DFT-r2SCAN predicts that tetragonal ordered SrMg0.5Zn0.5 (P4/mmm) (remark: metallic, and in good metals electrons carry most of the heat) has an electronic thermal conductivity by Wiedemann Franz at 300 K of 25 W/(m K), a bulk over shear modulus of 1.58, a longitudinal sound speed of 3.61 km/s, a transverse sound speed of 2.11 km/s, a mean sound speed of 2.34 km/s, a Debye temperature of 218 K and a minimum lattice thermal conductivity of 0.42 W/(m K). DFT-r2SCAN gives rhombohedral Sr3Mg2 (R-3c) a mean Bader charge (Sr) of 0.98 e and a mean Bader charge (Mg) of -1.48 e. r2SCAN+U gives CrSnF4 (I41md) a mean Bader basin volume (Cr) of 11.0 Å³, a mean Bader basin volume (Sn) of 20.5 Å³ and a mean Bader basin volume (F) of 15.6 Å³. r2SCAN+rVV10 gives tetragonal BaPtAgSb2 (P4/nmm) a shear modulus of 33.7 GPa, a Young's modulus of 88.3 GPa, a Poisson ratio of 0.31, a density of 9.00 g/cm³, a hydrostatic bulk modulus of 78.0 GPa and a universal anisotropy index of 0.06.